We ran r²SCAN+rVV10 on rescaled r²SCAN geometries on a neutral iridium vacancy defect (Vac(Ir)) in cubic IrAl in Pm-3m (Ir chemical potential set to that of the pure element) (remark: not checked against measurements; the real crystal is probably full of vacancies, unlike this ideal one) and found that its defect formation enthalpy ΔHf is 0.73 eV.
We ran ωB97X-D3(BJ) on the transition state of the gas-phase protolysis TaBr5 + HCl → TaBr4Cl + HBr (singlet path) and found that its length of the breaking Ta–Br bond is 2.73 Å, its MBO of the breaking Ta–Br bond is 0.59, its length of the breaking H–Cl bond is 1.59 Å, its MBO of the breaking H–Cl bond is 0.40, its length of the forming Ta–Cl bond is 2.54 Å and its BO_Mayer(Ta–Cl) of the forming bond is 0.65.
We ran RPBE ΔSCF on r²SCAN+rVV10 geometries on a Ru atom (in C9H9O3Ru; bonded to 7 C) of the adsorbed product of the step Ru(dmbd)(CO)3 → C9H9O3Ru* + H* (Ru(dmbd)(CO)3 dissociates at a C-H bond of one of the diene's methyls; dmbd = 2,3-dimethylbutadiene) on Ru(0001) (clean surface) (surface coverage 0.99 nm⁻²) (remark: not checked against measurements; the product may have lower forms; a charge-transfer final state, so the main line may lie higher; less sure for a transition metal in a compound) and found that its core-level Ru 3d5/2 binding-energy shift (relative to Ru bonded to 7 C in gaseous Ru(dmbd)(CO)3, after adding the adsorbate-free surface's work function) is -1.19 eV.
We ran DD-PBE0 on HSE06 geometries on the oxygen-hydrogen pair (O(i)–H(i)) in zincblende Si0.5Ge0.5 (an ordered alloy, charge 0, spin 1/2, about Cs symmetry, nucleus: Si with 4 Ge at 2.40 Å, 6.0 Å from the atom with the most spin, mean of 2 alike) (remark: this charge is never the stable one; the isotropic part lacks core polarization) and found that its ²⁹Si a_iso is -13.8 MHz and its axial component b of the ²⁹Si hyperfine tensor (A∥ = a + 2b) is -2.15 MHz.
When the carbon-boron pair (C(i)–B(Si)) in 4H-silicon carbide (4H polytype, charge -1, Cs symmetry, local vibrational mode: the 3rd highest of 3, mostly of atoms other than the defect's C and B, in a phonon gap) is calculated with r2SCAN meta-GGA (remark: its lab check passed, but had no case like this), the harmonic vibrational wavenumber is 696 cm^-1.
We ran ωB97M-V/SMD//B3LYP-D4 with no outer waters on the aqueous species Fe(C2H4NO2)(OH)(H2O)3⁺ (octahedral, sextet, ligand bound by 1 amine N and 1 carboxyl O; ligand, in any protonation state: glycinate) and found that its IAO charge on Fe is 1.89 e, its intrinsic atomic orbital charge on the glycinate ligand is -0.63 e, its mean IAO charge of the aqua ligands is 0.11 e, its net IAO charge on coordinated hydroxide is -0.60 e, its intrinsic atomic orbital (IAO) charge of the most positive hydrogen is 0.445 e and its Fe atomic spin density is 4.30.
When the oxygen-hafnium pair (O(i)–Hf(In)) in monoclinic InGaZnO4 (IGZO) in P2/m (Ga and Zn ordered in rows, charge 0, spin 1/2, on the In site with 6 O at a mean 2.19 Å, about Cs symmetry, nucleus: In with 6 O at 2.09 to 2.25 Å, 4.45 Å from the atom with the most spin, mean of 2 alike) is calculated with PBEsol on HSE06 geometries (remark: this charge is never the stable one), the ¹¹⁵In nuclear quadrupole coupling constant is 220 MHz and the atomic spin population (Voronoi partitioning) is 0.003 electrons.
We ran r²SCAN on r²SCAN+rVV10 geometries on an M-phase (P21/c) Hf0.5Zr0.5O2 (111) film with 5 layers of metal ions and vacuum on both sides (alternating Hf/Zr layers, coverage of 3 NH3 per 49 Å² surface cell on each side) (remark: not checked against measurements) and found that its γ_surf (mean of both faces, relative to the crystal and free NH3 at 0 K) is 0.46 J m-2, its energy with respect to the bulk monoclinic (P21/c) phase and isolated NH3 at 0 K is 139.3 meV per cation and its adsorption energy per NH3 relative to the bare film (negative if favorable) is -0.973 eV.
When a free-standing (0001) film of 6 cation layers cut from wurtzite (P63mc) GaN (2×2 cell, with 3 × (NH2⁻ added on the positive face and H⁺ added on the negative face) per 35 Å² cell) is calculated with r²SCAN+rVV10 (remark: not checked against measurements; sensitive to the arrangement of H; the k-mesh can miss a band edge), the ionization potential (IP) on the positive-polarization side is 5.65 eV, the ionization energy of the negative polar surface is 4.23 eV, the electron affinity of the positive polar surface is 3.34 eV, the EA (negative polar face) is 1.91 eV and the calculated E_gap (counting any surface states) is 2.32 eV.
We ran binary-encounter-Bethe (BEB) theory on Hartree-Fock orbitals with an ωB97M-V threshold on gaseous AlMeCl (name: chloro(methyl)aluminium) (remark: not checked against measurements) and found that its total ionization cross section at an incident electron energy of 8 eV is 0.0548 Å², its total ionization cross section at an incident electron energy of 10 eV is 0.439 Å², its total ionization cross section at an incident electron energy of 12 eV is 0.796 Å², its total ionization cross section at an incident electron energy of 15 eV is 1.93 Å², its total ionization cross section at an incident electron energy of 20 eV is 4.36 Å² and its total ionization cross section at an incident electron energy of 30 eV is 7.28 Å².
We ran rev-vdW-DF2//r²SCAN+rVV10 on the reaction [C5H9O2]* + MoCl5 → Cl* + [C5H9O2]MoCl4* at a full inhibitor layer of pivalic acid (bound by tBuCOOH → C5H9O2* + ½ H2; 3.9 per nm²) on clean TiN (100) facet (1.78 nm² of surface per supercell) (remark: not checked against measurements; from a constrained structure, not a true saddle; the reference layer relaxed to a lower form) and found that its transition-state energy relative to the separated reactants is 2.74 eV.
When the reaction Si-O + H2O → Si-OH + H-O of one molecule with one Si-O bond in MgSiO3 with an amorphous structure (at one 1.55 Å bond of the attacked SiO4 unit, selected for low transition-state energy, the leaving O bridging 1 Si and 1 Mg at an angle of 151°) is calculated with r²SCAN+rVV10 (remark: barely checked against measurements; a learned potential made the glass; other bonds change too; probably about 0.2 eV too low, to judge by coupled cluster on molecules; the search is unsure in glasses with a metal; the attacked bond doesn't fully break), the energy of the activated complex relative to the free gas and the bare glass is -0.11 eV.
When the reaction P-O + HCl → P-Cl + H-O of one molecule with one P-O bond in glassy phosphosilicate network of composition Si32P4O74 with 0.125 P atoms per Si (one representative bond, r = 1.56 Å, attacked atom P (neighbors O ×4), leaving atom O (neighbors P ×1, Si ×1, bond angle 144°)) is calculated with r²SCAN+rVV10 (remark: the glass is a bond-switching model; other bonds change too; the highest of 2 saddles; rough, as the saddle's unstable mode wasn't resolved; a higher saddle may lie on the way), the zero-point energy correction to the transition-state energy relative to the free gas and the empty glass is 0.14 eV.
We ran r²SCAN+rVV10 on free-standing graphene with a six-atom hole (one ring) (66-atom periodic supercell) and found that its work function is 4.36 eV.
When the fragmentation of an isolated SiH(OH)2 molecule into SiH(OH)⁻ and OH upon electron attachment is calculated with PBE0-D3(BJ)//ωB97X-D3(BJ) (remark: not checked against measurements), the thermochemical threshold Eth(0 K) is 3.53 eV.
When SiMe3(NHSiMe3) adsorbed on Ge(100)-(2×1), with one Cl on each dimer atom (intact molecule, surface coverage 0.78 nm^-2) is calculated with r²SCAN+rVV10, the surface deformation energy is 0.00 eV, the deformation energy of the adsorbate is 0.01 eV, the ΔE_int of the deformed adsorbate and slab is -0.49 eV and the adsorption energy contribution from nonlocal vdW correlation is -0.37 eV.
When the gas-phase reaction Rh(EtCp)(CO)2 + H2 → RhH(CO)2 + EtCpH is calculated with transition-state theory on CCSD(T)//PBE0-D3(BJ) (remark: not checked against measurements; the saddle lies below the separated products; oxidative addition wasn't searched), the log10(k_obs/s⁻¹) under pseudo-first-order conditions, 100 Pa co-reactant, 200 °C is -14.0, the log10(k_obs/s⁻¹) under pseudo-first-order conditions, 100 Pa co-reactant, 300 °C is -10.9 and the log10(k_obs/s⁻¹) under pseudo-first-order conditions, 100 Pa co-reactant, 400 °C is -8.7.
When Al randomly substituted for Ir in cubic Ir (iridium) in Fm-3m (c = 12.0/100 per lattice site) is calculated with LDA on PBEsol geometries, the DOS at EF is 0.84 states/(eV atom).
When a Hf atom (in Cl2HHfSe; bonded to 2 Cl and Se, and to 2 O of the surface) of the adsorbed product of the step O-HfCl3* + H2Se → O-HfCl2(SeH)* + HCl (earlier: HfCl4 binds at O-H and loses Cl as HCl) on α-cristobalite SiO2(101) surface with 4.9 single silanol groups per nm² (surface coverage 0.61 nm⁻²) is calculated with r²SCAN on r²SCAN+rVV10 geometries (remark: the product may have lower forms), the net Bader charge of the hafnium atom in the ground state is 2.39 e, the net Bader charge of the core-ionized hafnium atom, core-hole charge included is 2.38 e and the adsorbate's uptake of Bader electrons in response to core ionisation (overstates the charge transfer) is 0.29.
We ran transition-state theory on r²SCAN+rVV10 on Mo(C6H6)2 adsorbed on a full inhibitor layer of bis(dimethylamino)dimethylsilane (bound by SiMe2(NMe2)2 + H* → SiC4H12N* + C2H7N; 1.8 per nm²) on amorphous Al2O3 surface with an OH density of 7.2 nm⁻² (lateral cell area 1.11 nm², under 10 Pa of gas) (remark: not checked against measurements; a structure isn't fully relaxed; one patch of a glass that a learned potential made; the slab has a lower form; with estimated vibrations) and found that its base-10 logarithm of the equilibrium fractional coverage of the intact adsorbate at 250 °C, without reactions is -7.3.
We ran RPBE on O diffusion in fcc Al (bulk) (remark: the same calculation in r2SCAN missed its lab check) and found that its migration barrier of the interstitial O is 1.01 eV.
We ran ωB97M-V//ωB97X-D3(BJ) on the gas-phase dissociative ionization e⁻ + Ge(allyl)Me3 → Ge(allyl)Me2 + CH3⁺ + 2 e⁻ (remark: not checked against measurements) and found that its thermochemical threshold Eth(0 K) is 13.15 eV.
We ran PBEsol + Landauer transport on S-for-Al substitution at the Σ7 [-111] (321) symmetrical tilt GB of RuAl (CsCl prototype) (solute coverage 3.0 atoms/nm²) (remark: the same calculation in r2SCAN missed its lab check on pure metals' clean boundaries; may not be converged) and found that its solute contribution to the specific grain boundary resistance is -0.020 fΩ m², its Sharvin-corrected specific resistance is 1.04 fΩ m², its electron reflection coefficient R (mean) is 58.8 % and its specific Landauer conductance (per unit area) is 0.5633 ×10¹⁵ S/m².
When an unsupported 5-cation-layer (111) slab cleaved from ferroelectric o-HfO2 (Pca21) (P ∥ c, 6 H2O(ads) per face, 45 Å² cell) is calculated with one-shot HSE06 on r²SCAN+rVV10 orbitals and geometries (remark: not checked against measurements; some molecules are loosely bound and turn easily; sensitive to the arrangement of H; the k-mesh can miss a band edge), the depth of the bulk conduction band minimum below the vacuum level of the positive polar face is -0.56 eV and the electron affinity χ of the negatively poled surface, referenced to the bulk conduction band minimum is 2.48 eV.